Calculated properties

When hole carriers in Sr3Sc2Bi4 (C2/m) is calculated with r²SCAN+SOC (remark: The undoped crystal's own electrons and holes change the coefficient by 10 μV/K or more up to 10¹⁸ per cm³ at 300 K, up to 10²⁰ at 600 K and up to 10²⁰ at 900 K, and the second set's often at heavier doping and lower temperature too. Those values hang on the gap, and on giving electrons and holes the same relaxation time. r2SCAN usually makes a gap too narrow. HSE06 gives these bands a gap of 0.49 eV), the Seebeck coefficient at 600 K (doping 1e+18 per cm³) is 148 μV/K, the Seebeck coefficient at 600 K (doping 1e+19 per cm³) is 173 μV/K, the Seebeck coefficient at 600 K (doping 1e+20 per cm³) is 200 μV/K and the Seebeck coefficient at 600 K (doping 1e+21 per cm³) is 65 μV/K.
We ran r2SCAN on orthorhombic magnesium silicon nitride (remark: signs depend on the cell's orientation) and found that its ions' part of the Pockels coefficient (r33) is 1.04 pm/V, its ions' part of the Pockels coefficient (r13) is -0.59 pm/V, its ions' part of the Pockels coefficient (r23) is -0.71 pm/V, its ions' part of the Pockels coefficient (r51) is -0.44 pm/V and its ions' part of the Pockels coefficient (r42) is -0.36 pm/V.
When Zn4Te3Se (P-43m) is calculated with r2SCAN, the band gap's slope at 300 K is -0.38 meV/K, the band gap's zero point shift is -56 meV, the band gap's shift at 300 K is -140 meV, the band gap's change from 0 to 300 K is -84 meV and the mean electronic permittivity is 7.50.
When CaCuScTe2Se (Cmcm) is calculated with HSE06+SOC, the undoped conductivity over relaxation time (600 K) is 0.00088 ×10¹⁸ per Ω m s and the undoped conductivity over relaxation time (900 K) is 0.025 ×10¹⁸ per Ω m s.
When CuInTeS (Cc) is calculated with r²SCAN+rVV10, the rms displacement along one axis at 298 K (Cu) is 0.132 Å, the rms displacement along one axis at 298 K (In) is 0.114 Å, the rms displacement along one axis at 298 K (Te) is 0.106 Å and the rms displacement along one axis at 298 K (S) is 0.106 Å.
When YInSe3 (P3m1) is calculated with r²SCAN+rVV10 and r²SCAN, the elastic constant (C11) is 79.1 GPa, the elastic constant (C12) is 30.2 GPa, the elastic constant (C13) is 19.9 GPa, the elastic constant (C33) is 42.5 GPa, the elastic constant (C44) is 12.4 GPa and the elastic constant (C14) is 5.8 GPa.
We ran r2SCAN on CaIn2O4 (calcium indate) (Cmcm) and found that its vibrational free energy (50 K) is 57 meV/atom, its vibrational free energy (100 K) is 56 meV/atom, its vibrational free energy (200 K) is 46 meV/atom, its vibrational free energy (298 K) is 28 meV/atom, its vibrational free energy (600 K) is -65 meV/atom and its vibrational free energy (1000 K) is -244 meV/atom.
When Ba2NH (barium nitride hydride) (R-3m) is calculated with r2SCAN, the rms displacement along one axis at 0 K (Ba) is 0.042 Å, the rms displacement along one axis at 0 K (N) is 0.079 Å and the rms displacement along one axis at 0 K (H) is 0.176 Å.